Simulation summary

Formula	Case	Method	Result
cubic diamond (carbon)	substitutional F dopant, charge -1, spin 1, about C3v symmetry	HSE06	integrated spin density summed over all C sites 1.87 electrons; integrated spin density summed over all F sites 0.13 electrons
monoclinic zirconium dioxide	substitutional Au on the Zr site	HSE06	highest stable charge q 1 e; lowest thermodynamically stable charge state -3 e